{"formula": "Bi2RbBr7(010) surface", "sg": "#2", "case": "film thickness 9.1 Å", "xc": "GGA-PBEsol", "mean nearest-neighbour (NN) spacing [Å]": 2.837, "film thickness t from the outermost nuclear positions [Å]": 8.611, "minimum nearest-neighbour distance [Å]": 2.677}
{"formula": "InAg8(100) surface", "sg": "#139", "case": "film thickness 4.3 Å", "xc": "HSE06 hybrid DFT", "calculated bandgap [eV]": 0.00}
{"formula": "Co4Cu", "sg": "R-3m", "xc": "r2SCAN meta-GGA", "lowest q = 0 optical phonon frequency ν_opt (minus sign if imaginary) [1/cm]": 80.63}
{"formula": "CaF2-type CoSi2", "case": "cobalt-site gallium (Ga_Co), substitution level 1/8", "xc": "DFT-LDA", "remark": "doubtful: it includes the strain energy of another functional's geometry", "substitution energy E_sub [eV]": 2.73}
{"formula": "Ga6AuAgTi8", "sg": "#139", "xc": "r2SCAN meta-GGA", "ρ [g/cm3]": 7.289, "mean nearest-neighbour (NN) spacing [Å]": 2.783, "lattice parameter a [Å]": 3.982, "unit-cell parameter c [Å]": 31.79, "mean Au–neighbor distance (12 nearest neighbors) [Å]": 2.864, "mean Ag–neighbor distance (12 nearest neighbors) [Å]": 2.864}
{"formula": "Ga4Zn2Ta", "sg": "#139", "xc": "r2SCAN meta-GGA", "lattice parameter a [Å]": 5.529, "unit-cell parameter c [Å]": 7.652}
{"formula": "Al5Ni2Co2Ir(110) surface", "sg": "#99", "case": "film thickness 6.1 Å", "xc": "HSE06 hybrid DFT", "remark": "doubtful", "electron work function [eV]": 4.95}
{"formula": "CrB-type NbB(100) surface", "case": "film thickness 9.8 Å", "observed": "NbB (Cmcm): work function = 3.58 eV (extrapolated to 0 K from linear high-temperature dependence)", "xc": "r²SCAN+D3(BJ)-ATM", "electron work function [eV]": 4.00}
{"formula": "Ca3YAl8", "sg": "P3m1", "case": "Na substituting for Ca (next to 12 Al and 4 Ca), 1 in 9", "xc": "EV93", "density of states within about 0.4 eV of the Fermi energy [states/eV per atom]": 0.500}
{"formula": "PtRh", "case": "(10-11) surface slab, thickness ≈ 9 Å, indexed as {533} in the underlying cubic cell, Ag substituted for the outermost Pt", "xc": "mBEEF", "electron work function [eV]": 4.74}
{"formula": "InCuSiSe4", "sg": "#82", "case": "silicon-site boron (B_Si), substitution level 1/5", "xc": "HSE06 hybrid DFT", "calculated largest energy gap near the Fermi level [eV]": 2.094, "calculated energy gap between occupied and unoccupied states [eV]": 0.000}
{"formula": "BiAgF4(101) surface", "sg": "#123", "case": "film thickness 9.8 Å", "xc": "PET-MAD-S 1.6 (machine-learned potential)", "surface energy [J/m^2]": 0.36}